First-principles data

At the r2SCAN level, the (310) surface of VW (Pm-3m) shows a work function Φ of 3.9 eV.
At the r2SCAN level, NaScHf2S6 (C2/m) shows an average volume per atom of 24 Å³/atom.
According to HSE06, Mn15SrTeS15 (Cm) has a highest magnetic moment on any atom of 4.44 μ_B, a J_s of 0.10 T and an energy by which FM order is favored over the best competing order of -60.2 meV per magnetic atom.
According to RPBE, the (011) surface plane of MnP-type PtGe (remark: on (011), nearest to Ge) has a RPBE activation energy for O2 dissociation from the gas phase of 0.02 eV.
According to HSE06, KSr2Y2Ge2O8(AsO4) (P21/m) has an average volume per atom of 16 Å³/atom.
At the r2SCAN+rVV10 level, AlCuSi2P4 (I-4) shows a volumetric mass density of 3.06 g/cm3, an E_hull (compound itself excluded from the hull) of -9 meV atom⁻¹ and a cohesive energy per atom of 4.36 eV atom⁻¹.
At the r2SCAN+rVV10 level, Sc2Te3 (Fddd) shows a weighted surface energy γ̄ (Wulff shape) of 0.52 J/m², a proportion of the equilibrium particle surface occupied by the dominant facet type of 43 %, an ECS flatness of 1.16, a crystal elongation from the Wulff construction of 1.05, an equilibrium crystal shape (ECS) sphericity Ψ of 0.86 and a formation energy of a 5 nm nanoparticle of -1.307 eV atom⁻¹.
At the r2SCAN level, the (111) surface plane of Al2Mg9P8 (Cc) shows a surface energy γ of 0.7 J/m².
At the r2SCAN level, the (211) surface plane of Ni6CoGe (Fm-3m) shows a surface energy γ of 2.3 J/m².
At the HSE06 level, Fe2LuSiC (Cmcm) shows a computed VBM–CBM gap of 0.0 eV.
According to r2SCAN+rVV10, Bi3YO9 (P-31m) has a volumetric mass density of 7.49 g/cm3, an E_hull (compound itself excluded from the hull) of 200 meV atom⁻¹ and a cohesive energy per atom of 4.29 eV atom⁻¹.
At the r2SCAN+rVV10 level, GdMg3BeB7F32 (P1) (remark: the magnetic order is undecided) shows a highest magnetic moment on any atom of 6.85 μ_B, a J_s of 0.17 T and an energy by which FM order is favored over the best competing order of 0.0 meV per magnetic atom.
According to HSE06, CuLi5S3 (Imm2) has a net magnetic moment μ of 0.0 μ_B/atom.
According to PBEsol, Sc18CsC9 (P-31m) has a net magnetic moment μ of 0.0 μ_B/atom.
According to r2SCAN, TiSc3C2 (P6_3/mmc) (remark: the magnetic order is undecided) has a net magnetic moment μ of 0.1 μ_B/atom.
According to r2SCAN, AgMnTeO6 (P-31c) has a crystal elongation from the Wulff construction of 1, an ECS flatness of 1.7, a weighted surface energy γ̄ (Wulff shape) of 0.77 J/m², a formation energy of a 5 nm nanoparticle of -1.076 eV atom⁻¹ and a contribution of {0001} to the surface area of the equilibrium crystal shape (ECS) of 19 %.
According to r2SCAN, V2O5 (P-4m2) has a bulk elastic modulus of 71 GPa. Experiment gives V2O5 (Pmmn) a bulk modulus of 50 GPa.
At the r2SCAN level, the (011) surface plane of Sn2Nb (Fddd) (slab: large) shows an E_ads(H) from r2SCAN of -0.28 eV, an E_ads(S) from r2SCAN of -1.84 eV and a difference in adsorption energies (H minus S) at the r²SCAN level of 1.56 eV.
According to r2SCAN, Ba3Si4Se (Pnma) has a net magnetic moment μ of 0.0 μ_B/atom.
According to PBEsol, AuLa2 (Pnma) has a formation energy from the elements of -0.5 eV atom⁻¹.
According to r2SCAN+rVV10, BiNaS2 (C2/c) has a formation energy from the elements of -0.9 eV atom⁻¹.
At the r2SCAN level, ScLuP2 (P4/mmm) shows a volumetric mass density of 5.87 g/cm3, an E_hull (compound itself excluded from the hull) of 16 meV atom⁻¹, a cohesive energy per atom of 5.51 eV atom⁻¹ and a total density of states (TDOS) at E_F of 0.10 per eV per atom.
According to r2SCAN, Dy2NaRbO4 (P6_3mc) has an ionisation energy of a hydrogen-like donor of 45.54 meV, a donor Bohr radius of 11.2 Å and an effective static dielectric constant seen by a point charge of 14.0.
According to r2SCAN, the (112) surface plane of Cd14Mg2TeS15 (P4/mmm) has a surface energy γ of 0.6 J/m².